DFT results

At the MS1 level, the (100) face of ScV2 (space group I4/mmm) (7.9 Å slab) (remark: doubtful: it includes the strain energy of another functional's geometry) shows a specific surface energy of 2.10 J/m².